Calculated properties

| formula | case | method | remark | result |
|---|---|---|---|---|
| α-SiO2 (cristobalite) (101) with 4.9 surface Si-CH3 moieties per nm² | etch step (*O)3Si(CH3) + HCl(g) → (*O)2SiCl(CH3) + *OH (HCl breaking the Si-O back bond), periodic slab with a lateral area of 1.63 nm² | transition-state theory on RPBE//r2SCAN+rVV10 | r2SCAN+rVV10 missed its lab check on barriers | log₁₀ of the barrier-crossing rate (s⁻¹ per free site) from the gas phase at 25 °C and 1 Torr -29.6; log₁₀ of the barrier-crossing rate (s⁻¹ per free site) from the gas phase at 250 °C and 1 Torr -15.9; log₁₀ of the barrier-crossing rate (s⁻¹ per free site) from the gas phase at 600 °C and 1 Torr -8.6 |
| β-Si3N4(0001) with NH2 and NH coverages of 6.0 and 6.0 nm⁻² | etch step (*N)2(*NH)Si(OCH3) + HCl(g) → (*N)2(*NH)SiCl + CH3OH(g) (HCl replacing OCH3), periodic slab with a lateral area of 1.50 nm² | transition-state theory on HSE06-D3(BJ)//r2SCAN+rVV10 | r2SCAN+rVV10 missed its lab check on barriers; a higher saddle may lie on the way; the saddle may be that of another motion | log₁₀ of the barrier-crossing rate (s⁻¹ per free site) from the gas phase at 250 °C and 1 Torr -10.1; log₁₀ of the barrier-crossing rate (s⁻¹ per free site) from the gas phase at 600 °C and 1 Torr -4.6 |
| GaF3 (amorphous) | ligand transfer F* + SiCl4 → Cl* + SiFCl3, which hands Cl to a top Ga atom (originally bonded to 5 F), lateral cell area of 1.39 nm² | transition-state theory on ωB97M-V//r2SCAN+rVV10 | r2SCAN+rVV10 missed its lab check on barriers; one site of one small amorphous model | log10 r (r in s⁻¹ per free site) from the gas phase at 1 Torr, 150 °C 1.0; log10 r (r in s⁻¹ per free site) from the gas phase at 1 Torr, 250 °C 0.9; log10 r (r in s⁻¹ per free site) from the gas phase at 1 Torr, 350 °C 0.9; log10 of the rate coefficient in s⁻¹ for crossing the activation barrier from the adsorbed state, 150 °C 6.3; log10 of the rate coefficient in s⁻¹ for crossing the activation barrier from the adsorbed state, 250 °C 7.3; log10 of the rate coefficient in s⁻¹ for crossing the activation barrier from the adsorbed state, 350 °C 7.9 |
| clean AlN(0001)-2×2 with Al adatoms | reaction Si2H6(g) → SiH3* + SiH3* (dissociative adsorption; SiH3 goes to the Al adatom and SiH3 to the Al rest atom) at an adatom and the nearest rest atom (bare Al and bare Al), 1.00 nm² cell | transition-state theory on HSE06-D3(BJ)//r2SCAN+rVV10 | r2SCAN+rVV10 missed its lab check on barriers; one fragment hasn't reached its own site; the saddle may be that of another motion | log10 of the barrier-crossing rate in s⁻¹ per vacant site from the gas phase at 1350 °C and 1 Torr 4.4; log10 of the barrier-crossing rate in s⁻¹ per vacant site from the gas phase at 1600 °C and 1 Torr 4.1; log10(k_f/s⁻¹) at 1100 °C starting from the adsorbed pre-reaction complex 11.6; log10(k_f/s⁻¹) at 1350 °C starting from the adsorbed pre-reaction complex 11.7; log10(k_f/s⁻¹) at 1600 °C starting from the adsorbed pre-reaction complex 11.8 |
| clean Ge(001)-2x1 | reaction Ge2H6(g) → Ge2H5* + H* (dissociative adsorption; Ge2H5 goes to the Sn atom and H to the Ge atom) at neighbouring atoms of two dimers in one row (bare Ge and bare Sn), 2.56 nm² slab cell | transition-state theory on RPBE//r2SCAN+rVV10 | r2SCAN+rVV10 missed its lab check on barriers | log10 r (r in s⁻¹ per free site), from the gas phase at 1 Torr and 300 °C -5.4; log10 r (r in s⁻¹ per free site), from the gas phase at 1 Torr and 400 °C -4.4; log10 r (r in s⁻¹ per free site), from the gas phase at 1 Torr and 500 °C -3.6 |
| Cl-covered Ge(110) | reaction GeCl2(g) + Cl* → GeCl3* (insertion in a surface bond) at a surface Ge atom, 1.36 nm² slab cell | transition-state theory on rev-vdW-DF2//r2SCAN+rVV10 | not checked against measurements; includes the strain of a crowded layer | log10 r (r in s⁻¹ per free site), from the gas phase at 1 Torr and 300 °C -5.7; log10 r (r in s⁻¹ per free site), from the gas phase at 1 Torr and 400 °C -4.7; log10 r (r in s⁻¹ per free site), from the gas phase at 1 Torr and 500 °C -4.0; lg(k/s⁻¹), adsorbed state → TS, at 300 °C 1.5; lg(k/s⁻¹), adsorbed state → TS, at 400 °C 2.9; lg(k/s⁻¹), adsorbed state → TS, at 500 °C 4.0 |
| GaAs(110) surface without adsorbates | reaction PH3(g) → PH2* + H* (dissociative adsorption; PH2 goes to the Ga atom and H to the As atom) at two top atoms that face each other across a trough (bare Ga and bare As), 1.35 nm² slab cell | transition-state theory on RPBE//r2SCAN+rVV10 | r2SCAN+rVV10 missed its lab check on barriers | log10 r (r in s⁻¹ per free site), from the gas phase at 1 Torr and 400 °C -1.4; log10 r (r in s⁻¹ per free site), from the gas phase at 1 Torr and 550 °C -0.7; log10 r (r in s⁻¹ per free site), from the gas phase at 1 Torr and 700 °C -0.2 |
| bare Si(111), with adatoms and rest atoms (2×2) | etch step PF3(g) → F (on 1 Si) + PF2 (on 1 Si), with the surface's Si-Si and Si-Si parted, and Si-Si formed (PF3 breaking its P-F bond), 1.54 nm² cell | transition-state theory on rev-vdW-DF2//r2SCAN+rVV10 | not checked against measurements; a lower path may exist | log10 r (r in s⁻¹ per free site) from the gas phase at 1 Torr, 25 °C -8.1; log10 r (r in s⁻¹ per free site) from the gas phase at 1 Torr, 250 °C -3.8; log10 r (r in s⁻¹ per free site) from the gas phase at 1 Torr, 600 °C -1.4; log10 of the rate coefficient in s⁻¹ for crossing the activation barrier from the adsorbed state, 25 °C -2.1; log10 of the rate coefficient in s⁻¹ for crossing the activation barrier from the adsorbed state, 250 °C 4.0; log10 of the rate coefficient in s⁻¹ for crossing the activation barrier from the adsorbed state, 600 °C 7.2 |
| (-111) HfF4 surface | ligand transfer F* + SiCl2(CH3)2 → Cl* + SiFCl(CH3)2, which hands Cl to a top Hf atom (originally bonded to 6 F), lateral cell area of 1.78 nm² | transition-state theory on ωB97M-V//r2SCAN+rVV10 | r2SCAN+rVV10 missed its lab check on barriers | log10 r (r in s⁻¹ per free site) from the gas phase at 1 Torr, 150 °C 0.2; log10 r (r in s⁻¹ per free site) from the gas phase at 1 Torr, 250 °C 0.1; log10 r (r in s⁻¹ per free site) from the gas phase at 1 Torr, 350 °C 0.0; log10 of the rate coefficient in s⁻¹ for crossing the activation barrier from the adsorbed state, 150 °C 6.2; log10 of the rate coefficient in s⁻¹ for crossing the activation barrier from the adsorbed state, 250 °C 7.3; log10 of the rate coefficient in s⁻¹ for crossing the activation barrier from the adsorbed state, 350 °C 8.0 |
| bare rutile GeO2(110) | etch step COF2(g) → COF (on 1 O) + F (on 1 Ge) (COF2 breaking its C-F bond), 1.07 nm² cell | transition-state theory on HSE06-D3(BJ)//r2SCAN+rVV10 | not checked against measurements; sensitive to the slab's thickness | log₁₀ of the barrier-crossing rate (s⁻¹ per free site) from the gas phase at 25 °C and 1 Torr -2.5; log₁₀ of the barrier-crossing rate (s⁻¹ per free site) from the gas phase at 250 °C and 1 Torr -1.1; log₁₀ of the barrier-crossing rate (s⁻¹ per free site) from the gas phase at 600 °C and 1 Torr -0.1; log₁₀[k(25 °C)/s⁻¹] for reaction from the adsorbed complex -1.1; log₁₀[k(250 °C)/s⁻¹] for reaction from the adsorbed complex 4.7; log₁₀[k(600 °C)/s⁻¹] for reaction from the adsorbed complex 7.8 |
| clean TiN(111) surface with titanium termination | etch step CF4(g) → CF3 (on 3 Ti) + F (on 3 Ti) (CF4 breaking its C-F bond), lateral cell area of 0.93 nm² | transition-state theory on r2SCAN+rVV10 | not checked against measurements; r2SCAN+rVV10's magnetism here may be an artefact | log10 r (r in s⁻¹ per free site) from the gas phase at 1 Torr, 25 °C -6.1; log10 r (r in s⁻¹ per free site) from the gas phase at 1 Torr, 250 °C -2.0; log10 r (r in s⁻¹ per free site) from the gas phase at 1 Torr, 600 °C 0.3; log10 of the rate coefficient in s⁻¹ for crossing the activation barrier from the adsorbed state, 25 °C 1.5; log10 of the rate coefficient in s⁻¹ for crossing the activation barrier from the adsorbed state, 250 °C 6.3 |
| Si0.5Ge0.5(100)-2×1 with one H saturating the dangling bond of each dimer atom | etch step (*Ge)2(*SiH)Ge• + IF5(g) → (*Ge)2(*SiH)GeF + IF4(g) (the dangling bond taking F from IF5), periodic slab with a lateral area of 1.22 nm² | transition-state theory on r2SCAN+rVV10 | this method missed its lab check on barriers; a barrierless path may exist; one random arrangement of the alloy; semilocal DFT tends to lower or remove radicals' barriers | log₁₀ of the barrier-crossing rate (s⁻¹ per free site) from the gas phase at 25 °C and 1 Torr 3.7; log₁₀ of the barrier-crossing rate (s⁻¹ per free site) from the gas phase at 250 °C and 1 Torr 3.1; log₁₀ of the barrier-crossing rate (s⁻¹ per free site) from the gas phase at 600 °C and 1 Torr 3.0; log₁₀[k(25 °C)/s⁻¹] for reaction from the adsorbed complex 10.0; log₁₀[k(250 °C)/s⁻¹] for reaction from the adsorbed complex 11.4; log₁₀[k(600 °C)/s⁻¹] for reaction from the adsorbed complex 12.2 |
| surface-fluorinated monoclinic HfO2(-111) (F coverage: 18.3 atoms/nm²) | ligand transfer F* + SiH4 → H* + SiH3F, which hands H to a top Hf atom (originally bonded to 5 F and 3 O), lateral cell area of 1.31 nm² | transition-state theory on r2SCAN+rVV10 | this method missed its lab check on barriers; the products lie above the transition state; the starting site has a lower form; the surface is metastable, as it has a lower form | log10 r (r in s⁻¹ per free site) from the gas phase at 1 Torr, 150 °C -8.4; log10 r (r in s⁻¹ per free site) from the gas phase at 1 Torr, 250 °C -6.4; log10 r (r in s⁻¹ per free site) from the gas phase at 1 Torr, 350 °C -5.0; log10 of the rate coefficient in s⁻¹ for crossing the activation barrier from the adsorbed state, 150 °C -1.8; log10 of the rate coefficient in s⁻¹ for crossing the activation barrier from the adsorbed state, 250 °C 0.7; log10 of the rate coefficient in s⁻¹ for crossing the activation barrier from the adsorbed state, 350 °C 2.3 |
| bare In0.5Ga0.5As(110) | etch step *AsH + HCl(g) → Cl (on 1 In) + *AsH-H (HCl splitting its H-Cl bond; once the site has reacted with 1 HCl), 1.46 nm² cell | transition-state theory on rev-vdW-DF2//r2SCAN+rVV10 | not checked against measurements; a barrierless path may exist; the alloy is an ordered stand-in | log₁₀ of the barrier-crossing rate (s⁻¹ per free site) from the gas phase at 250 °C and 1 Torr 2.0; log₁₀ of the barrier-crossing rate (s⁻¹ per free site) from the gas phase at 600 °C and 1 Torr 2.4; log₁₀[k(25 °C)/s⁻¹] for reaction from the adsorbed complex -0.1; log₁₀[k(250 °C)/s⁻¹] for reaction from the adsorbed complex 5.6; log₁₀[k(600 °C)/s⁻¹] for reaction from the adsorbed complex 8.7 |
| monoclinic-phase ZrO2(001) hydroxylated to 7.5 bridging OH per nm² | etch step *Zr + *OH + HI(g) → *Zr-I + H2O(g) (HI turning OH into H2O), periodic slab with a lateral area of 1.07 nm² | transition-state theory on rev-vdW-DF2//r2SCAN+rVV10 | not checked against measurements; a barrierless path may exist; the products lie above the transition state | log₁₀ of the barrier-crossing rate (s⁻¹ per free site) from the gas phase at 600 °C and 1 Torr 4.0; log₁₀[k(25 °C)/s⁻¹] for reaction from the adsorbed complex 10.7; log₁₀[k(250 °C)/s⁻¹] for reaction from the adsorbed complex 11.1; log₁₀[k(600 °C)/s⁻¹] for reaction from the adsorbed complex 11.3 |
| monolayer MoS2 with a top-layer S vacancy fraction of 1/16 | etch step PF3(g) → F (on 2 Mo) + PF2 (near the surface, with no covalent bond to it) (PF3 breaking its P-F bond), periodic slab with a lateral area of 1.40 nm² | transition-state theory on rev-vdW-DF2//r2SCAN+rVV10 | not checked against measurements; its electronic state is in doubt | log₁₀ of the barrier-crossing rate (s⁻¹ per free site) from the gas phase at 25 °C and 1 Torr -16.9; log₁₀ of the barrier-crossing rate (s⁻¹ per free site) from the gas phase at 250 °C and 1 Torr -8.6; log₁₀ of the barrier-crossing rate (s⁻¹ per free site) from the gas phase at 600 °C and 1 Torr -4.0; log₁₀[k(25 °C)/s⁻¹] for reaction from the adsorbed complex -9.8; log₁₀[k(250 °C)/s⁻¹] for reaction from the adsorbed complex -0.4 |
| clean NiO(100) slab | etch step CH2F2(g) → CH2F (on 1 Ni and 1 O) + F (on 1 Ni) (CH2F2 breaking its C-F bond), lateral cell area of 1.38 nm² | transition-state theory on HSE06-D3(BJ)//r2SCAN+rVV10 | not checked against measurements; a lower path may exist; no Hubbard U | log10 r (r in s⁻¹ per free site) from the gas phase at 1 Torr, 25 °C -37.2; log10 r (r in s⁻¹ per free site) from the gas phase at 1 Torr, 250 °C -20.4; log10 r (r in s⁻¹ per free site) from the gas phase at 1 Torr, 600 °C -11.2; log10 of the rate coefficient in s⁻¹ for crossing the activation barrier from the adsorbed state, 25 °C -30.4; log10 of the rate coefficient in s⁻¹ for crossing the activation barrier from the adsorbed state, 250 °C -11.9; log10 of the rate coefficient in s⁻¹ for crossing the activation barrier from the adsorbed state, 600 °C -1.9 |